Computed values

According to r²SCAN, HoCoC$_2$ [Amm2] has a pressure dependence ∂ν$_i$/∂P of the highest-frequency vibration of 3.4 cm-1/GPa, a γ$_i$ of the highest-frequency mode of 0.45, a lowest mode Grüneisen parameter γ$_i$, excluding modes below 50 cm-1 of 0.45 and a B of 176 GPa. At the r²SCAN level, IrSbS [Pca2$_1$] shows a pressure dependence ∂ν$_i$/∂P of the highest-frequency vibration of 3.0 cm-1/GPa, a γ$_i$ of the highest-frequency mode of 1.25, a lowest mode Grüneisen parameter γ$_i$, excluding modes below 50 cm-1 of 0.8 and a B of 153 GPa. According to r²SCAN, ordered W$_{0.75}$Mo$_{0.25}$ [Fm-3m] has a pressure dependence ∂ν$_i$/∂P of the highest-frequency vibration of 1.2 cm-1/GPa, a γ$_i$ of the highest-frequency mode of 1.68, a lowest mode Grüneisen parameter γ$_i$, excluding modes below 50 cm-1 of 1.68 and a B of 308 GPa. According to r²SCAN, TiW$_7$ [P4/mmm] has a pressure dependence ∂ν$_i$/∂P of the highest-frequency vibration of 1.6 cm-1/GPa, a γ$_i$ of the highest-frequency mode of 1.49, a lowest mode Grüneisen parameter γ$_i$, excluding modes below 50 cm-1 of 1.2 and a B of 291 GPa. At the r²SCAN level, SrOs2P2 [I4/mmm] shows a pressure dependence ∂ν$_i$/∂P of the highest-frequency vibration of 3.6 cm-1/GPa, a γ$_i$ of the highest-frequency mode of 0.76, a lowest mode Grüneisen parameter γ$_i$, excluding modes below 50 cm-1 of 0.4 and a B of 86 GPa. According to r²SCAN, DyCoSn$_2$ [P-1] has a pressure dependence ∂ν$_i$/∂P of the highest-frequency vibration of 3.5 cm-1/GPa, a γ$_i$ of the highest-frequency mode of 1.03, a lowest mode Grüneisen parameter γ$_i$, excluding modes below 50 cm-1 of 0.7 and a B of 77 GPa. At the r²SCAN level, perovskite calcium hafnium sulfide shows a pressure dependence ∂ν$_i$/∂P of the highest-frequency vibration of 4.9 cm-1/GPa, a γ$_i$ of the highest-frequency mode of 0.91, a lowest mode Grüneisen parameter γ$_i$, excluding modes below 50 cm-1 of 0.4 and a B of 77 GPa. At the r²SCAN level, Y2Ge3 [Immm] shows a pressure dependence ∂ν$_i$/∂P of the highest-frequency vibration of 4.8 cm-1/GPa, a γ$_i$ of the highest-frequency mode of 1.58, a lowest mode Grüneisen parameter γ$_i$, excluding modes below 50 cm-1 of 0.3 and a B of 79 GPa. According to r²SCAN, hexagonal nickel nitride has a pressure dependence ∂ν$_i$/∂P of the highest-frequency vibration of 3.5 cm-1/GPa, a γ$_i$ of the highest-frequency mode of 1.25, a lowest mode Grüneisen parameter γ$_i$, excluding modes below 50 cm-1 of 0.19 and a B of 222 GPa. According to r²SCAN, Co3Pt5 [Cmmm] has a pressure dependence ∂ν$_i$/∂P of the highest-frequency vibration of 2.2 cm-1/GPa, a γ$_i$ of the highest-frequency mode of 2.20, a lowest mode Grüneisen parameter γ$_i$, excluding modes below 50 cm-1 of 1.1 and a B of 223 GPa. According to r²SCAN, D023 MnPd$_3$ has a pressure dependence ∂ν$_i$/∂P of the highest-frequency vibration of 3.4 cm-1/GPa, a γ$_i$ of the highest-frequency mode of 2.51, a lowest mode Grüneisen parameter γ$_i$, excluding modes below 50 cm-1 of 2.3 and a B of 162 GPa. According to r2SCAN+rVV10, Bi$_3$ScS$_6$ [R-3] has a pressure dependence ∂ν$_i$/∂P of the highest-frequency vibration of 3.4 cm-1/GPa, a γ$_i$ of the highest-frequency mode of 0.57, a lowest mode Grüneisen parameter γ$_i$, excluding modes below 50 cm-1 of 0.3 and a B of 55 GPa. At the r²SCAN level, YNi$_3$Ga$_2$ [P6/mmm] shows a pressure dependence ∂ν$_i$/∂P of the highest-frequency vibration of 5.0 cm-1/GPa, a γ$_i$ of the highest-frequency mode of 2.38, a lowest mode Grüneisen parameter γ$_i$, excluding modes below 50 cm-1 of 0.8 and a B of 138 GPa. According to r²SCAN, SrMgSi [Pnma] has a pressure dependence ∂ν$_i$/∂P of the highest-frequency vibration of 5.5 cm-1/GPa, a γ$_i$ of the highest-frequency mode of 0.86, a lowest mode Grüneisen parameter γ$_i$, excluding modes below 50 cm-1 of 0.4 and a B of 44 GPa. At the r2SCAN+rVV10 level, diindium pentatelluride(I) shows a pressure dependence ∂ν$_i$/∂P of the highest-frequency vibration of 3.3 cm-1/GPa, a γ$_i$ of the highest-frequency mode of 0.30, a lowest mode Grüneisen parameter γ$_i$, excluding modes below 50 cm-1 of -0.4 and a B of 18 GPa. According to r²SCAN, Zr$_6$Pd$_7$Al$_{16}$ [Fm-3m] has a pressure dependence ∂ν$_i$/∂P of the highest-frequency vibration of 4.3 cm-1/GPa, a γ$_i$ of the highest-frequency mode of 1.60, a lowest mode Grüneisen parameter γ$_i$, excluding modes below 50 cm-1 of 1.34 and a B of 141 GPa.